LDA gives the (001) surface of LiUN2 [I41/amd] (11.0 Å film) a WF of 2.19 eV.